PBEsol+D3(BJ) run on sphalerite ZnSe, -1% biaxial strain in the (111) plane finished: computed band gap = 1.5 eV; vs experimental value: unstrained ZnSe (F-43m): band gap = 2.8 eV (0 K)
optB88-vdW run on ordered NaBr₀.₇₅Cl₀.₂₅ (Pm3̄m, no. 221), +1% biaxial strain in the (001) plane finished: volume = 26 Å³ per atom
r²SCAN run on TiK₄CO₆ (C2, no. 5) (remark: doubtful) finished: hole mass (harmonic mean over directions) = 2.608 m_e
LDA run on HfSSe (P3m1, no. 156) finished: computed smallest direct gap = 1.401 eV
r²SCAN run on TiNbRu4Al2 (R-3m) (remark: doubtful: it includes the strain energy of another functional's geometry) finished: formation energy = -0.8 eV per atom
PET-OMat-S (machine-learned potential) run on CoFe₅Se₆ (P3̄m1, no. 164), -0.75% uniaxial strain along [11-20] finished: volume = 16 Å³ per atom
AM05 run on V₃O₄ (Fd3̄m, no. 227) finished: magnetic moment = 0.6 μB per atom
GGA-PBEsol run on Sc₃GaO₆ (R3, no. 146), -2% biaxial strain in the (0001) plane finished: energy relative to the unstrained cell = 11.11 meV/atom, mean in-plane stress, positive in tension = -7.858 GPa
GGA-PBE run on TlKNa₂F₆ (Fm3̄m, no. 225) finished: computed band gap = 3.4 eV
HSE06@PBE run on ordered Sr₀.₅Ca₀.₅O (P4/mmm, no. 123) finished: computed smallest direct gap = 5.224 eV
GGA-PBE run on Zr₂SrBaO₆ (P4/mmm, no. 123), -2.4% biaxial strain in the (110) plane finished: hole mass (harmonic mean over directions) = 1.253 m_e, mean in-plane stress, positive in tension = -7.926 GPa
GGA-PBE run on In₆SbBi (P6̄m2, no. 187) finished: volume = 32 Å³ per atom
GGA-PBEsol run on Nb₄CN₃ (P3̄m1, no. 164) finished: volume = 11 Å³ per atom
HSE06 run on zinc-blende SnS finished: computed smallest direct gap = 1.103 eV; vs experimental value: SnS (orthorhombic, Pnma): smallest direct gap = 1.3 eV (bulk)
LDA run on Ge3Sn (P21/m), -0.8% biaxial strain in the (001) plane finished: density of states within about 0.2 eV of the Fermi level = 0.106 states/eV per atom, energy relative to the unstrained cell = 1.336 meV/atom, mean in-plane stress, positive in tension = -1.095 GPa
vdW-DF run on ordered Sn₀.₅Ge₂.₅C (P3m1, no. 156) finished: formation energy = 0.6 eV per atom
GGA-PBE run on ZrHf₂SiSe₈ (Cm, no. 8) finished: density = 5.567 g/cm³, mean distance to the nearest neighbour = 2.525 Å, lattice constant a = 22.52 Å, lattice constant b = 3.858 Å, lattice constant c = 7.609 Å, β of the conventional cell = 90.35 °
GGA-PBE run on TiNbN2 (R-3m) finished: computed band gap = 0.0 eV
HSE06@PBE run on spinel Ga₂MgO₄ finished: computed smallest direct gap = 4.725 eV
GGA-PBEsol run on Sc₂BN₃ (Immm, no. 71) finished: formation energy = -0.9 eV per atom
HSE06@PBE run on ordered ZnS₀.₅Se₀.₅ (P4̄m2, no. 115), -1.5% uniaxial strain along [100], other dimensions held finished: computed band gap = 2.7 eV
GGA-PBEsol run on SnGe₂N₄ (Imma, no. 74), +2% biaxial strain in the (001) plane finished: electron effective mass = 0.14 electron masses
GGA-PBE run on ordered Ga₀.₅In₀.₅N (P3m1, no. 156) finished: lowest optical phonon at the zone centre (negative if imaginary) = 105.5 cm⁻¹
GGA-PBE run on TaBiSr₂O₆ (P4/mmm, no. 123) (remark: doubtful: it includes the strain energy of another functional's geometry) finished: formation energy = -2.3 eV per atom
r²SCAN run on InGa3Al2N6 (Pm) (remark: doubtful) finished: hole mass (harmonic mean over directions) = 0.566 m_e
PET-OMat-S (machine-learned potential) run on Heusler SnAg₂Li (Fm3̄m, no. 225) finished: bulk modulus = 59 GPa
HSE06@PBE run on Sn₂GeSe₆, 2D sheet, +1.5% biaxial strain in its plane finished: electron affinity = 5.3 eV
LDA run on 10H-ZnS (P6₃mc, no. 186), +3% biaxial strain in the (10-10) plane finished: hole mass (harmonic mean over directions) = 0.340 m_e; vs experimental value: unstrained ZnS (phase not stated): hole mass = 0.58 m_e
GGA-PBE run on InSbSTe2, sheet, on the lattice of BiSbSTe2 finished: mean distance to the nearest neighbour = 2.901 Å, height between the outermost atoms = 6.788 Å, mean distance from the In site to its 3 nearest neighbours = 2.672 Å
LDA run on AgReO4 (I41/a) finished: computed band gap = 1.8 eV
Stillinger-Weber (force field) run on ordered Cd₀.₈Hg₀.₂S (I4̄m2, no. 119), +1.5% shear strain between [100] and [001] finished: energy relative to the unstrained cell = 0.742 meV/atom, shear stress = 0.638 GPa
GGA-PBE run on MgPbSSe (Pmm2, no. 25) finished: lattice constant a = 4.229 Å, lattice constant b = 5.652 Å, lattice constant c = 4.442 Å, density = 5.357 g/cm³, mean distance to the nearest neighbour = 2.671 Å